PW91 predicts that the (11-20) surface of VCoNiSi3 (R3m) (7.6 Å film) has a work function φ of 4.5 eV.
PBE gives HfN<sub>4</sub>Si<sub>2</sub> (Pm) an average nearest-neighbor distance around Hf (CN = 4) of 2.023 Å.
LDA predicts that the point defect Ga<sub>Al</sub> (site 3 of 4) in Al<sub>2</sub>AsN (Cm) (substitution level 1/16) has a density of states within about 0.4 eV of the Fermi energy of 0.063 states/eV per atom.
HSE06 predicts that BaPbTi2O6 (Pmm2) has a calculated largest E<sub>g</sub> near the Fermi energy of 3.277 eV and a calculated energy gap between occupied and unoccupied states of 3.277 eV.
LDA gives ordered Ta<sub>0.6</sub>Nb<sub>0.4</sub>N (Amm2) a density of states within about 0.4 eV of the Fermi energy of 0.115 states/eV per atom.
LAK predicts that a (11-20)-oriented ordered Sn<sub>0.25</sub>Si<sub>0.25</sub>Ge<sub>0.5</sub> surface (R3m) (hydrogen-terminated film, 8.4 Å thick) has a calculated electronic band gap of 1.5 eV.
r2SCAN predicts that the neutral point defect Ti<sub>Ta</sub> (site 2 of 2) in C<sub>4</sub>Ta<sub>3</sub>Ti (Cmmm) (supercell of 32 atoms) has a density of states within about 0.4 eV of the Fermi energy of 0.299 states/eV per atom.
PBE0@PBE gives a sheet of Hf2SnS3Se3 (Cm) (1 layer) an E<sub>vac</sub> − E<sub>CBM</sub> of 4.8 eV.